Ag₂STe₂ [C2/m]; DFT (PBEsol) (remark: without LO-TO splitting); highest zone-center phonon frequency 283 cm⁻¹
wurtzite-stannite Cu₂MgSe₄Si, Hg_Cu defect, 1/8 substitution; HSE06 hybrid DFT; calculated gap between filled and empty levels 0.000 eV
chalcopyrite CdGeP₂ [I4̄2d], Sc_Cd defect, 1/8 substitution; r2SCAN meta-GGA; lattice constant a 5.782 Å; lattice constant c 10.82 Å; mean distance from the doped site to its 4 nearest neighbours 2.558 Å; change in volume per atom 0.661 %
ordered Si₀.₅Ge₀.₃₇₅Sn₀.₁₂₅ [C2], Sb_Sn defect, 1/6 substitution; HSE06 hybrid DFT (remark: doubtful); substitution energy 0.6 eV
Ba2AuSi [R3m], neutral Si-on-Au antisite, 28-atom cell; HSE06 hybrid DFT; density of states within about 0.4 eV of the Fermi level 0.466 states/eV per atom
Ru₅Sc₄Zr [P4/mmm], (101) facet, slab thickness = 12.5 Å; HSE06 hybrid DFT; work function 3.5 eV
Bi₂Nb₄Si, (100) film, slab thickness of about 10 Å, indexed in the ordered cell, Nb atoms nearest the surface replaced with V; HSE03 (remark: doubtful); work function 4.6 eV
Cu₂S₂SiTe₂Zn [Fmm2]; DFT (PBEsol); onset of strong absorption (10 per μm) 1.849 eV; reflectance at 589 nm 33.06 %; refractive index at 589 nm 3.536; extinction coefficient at 589 nm 0.744; refractive index at 193 nm 1.939; extinction coefficient at 193 nm 2.232